Simulation summary

AM05 gives MoAl12 (Im-3) a density of states within about 0.4 eV of the Fermi energy of 0.318 states/eV per atom.
PW91 predicts that cubic Laves phase lanthanum dialuminide has a softest optical mode frequency at q = 0 (negative if unstable) of 104.6 cm-1.